Ga5 Mg2 Zn4 (Immm)
functional: r2SCAN
partial DOS of Zn 3d states at EF per eV and Zn atom: 0.010
partial DOS of Ga 4s states at EF per eV and Ga atom: 0.11
partial DOS of Ga 4p states at EF per eV and Ga atom: 0.31

C9H8ClCoN3O3 (Cc)
functional: r²SCAN+rVV10
C46: 7.6 GPa

Mn3Pd3Pt2 (Cmmm)
functional: r2SCAN
mean atoms-in-molecules (AIM) basin volume for Mn: 10.6 Å3
mean atoms-in-molecules (AIM) basin volume for Pd: 16.0 Å3
mean atoms-in-molecules (AIM) basin volume for Pt: 19.3 Å3

HfRh3 (Pm-3m)
functional: r2SCAN
partial DOS of Hf 5d states at EF per eV and Hf atom: 0.60
partial DOS of Rh 4d states at EF per eV and Rh atom: 0.68

Ag3 Ga1 Mg3 Zn2 (P-62m)
functional: r2SCAN
Ga NQCC (absolute value): 12.4 MHz
maximum gallium nuclear quadrupole resonance (NQR) frequency: 6.18 MHz

In2 Se4 Sr1 (I422)
functional: r²SCAN+rVV10
G-modulus: 19.3 GPa
E-modulus: 48.4 GPa
Poisson ratio (ν): 0.26
ρ_calc: 5.20 g/cm3
bulk modulus B: 32.3 GPa
universal elastic anisotropy (AU): 0.48

Dy1 Er2 In3 Te6 (C2/m)
functional: r²SCAN+rVV10
density of states at the Fermi level with spin-orbit coupling: 0.016 per eV per atom

Fe2 Ga1 Mn1 (Immm)
functional: r2SCAN
4p orbital population per Ga atom (occupied states): 2.8
occupied Ga 4p band centre relative to EF: -3.66 eV